First-principles data

At the ωB97M-V/SMD//B3LYP-D4 with no outer waters and a literature proton hydration energy level, the aqueous equilibrium [Mg(C6H5O2)(H2O)4]⁺ ⇌ [Mg(C6H4O2)(H2O)4] + H⁺ (ligand, in any protonation state: catecholate) (remark: this method missed its lab check; the method's mean absolute error on like measurements is 4.1 log units) shows an acidity constant pK_a at 25 °C of 7.8 and a standard Gibbs free energy of reaction at 25 °C of 44.2 kJ/mol.
According to r²SCAN on r²SCAN+rVV10 geometries, a C atom (bonded to 2 H, O and C) of intact adsorbed EtOH on fluorinated anatase TiO$_2$ (101), terminal F density 5.2 nm⁻², bridging F density 5.2 nm⁻² (areal coverage of 0.86 per square nanometer) has an atoms-in-molecules (AIM) charge on C in the ground state of 0.48 e, a final-state partial charge on C from Bader analysis, including the charge of the core hole of -0.58 e and an increase in the adsorbate's Bader electron population with the core hole (an overestimate of the charge transfer) of 0.14.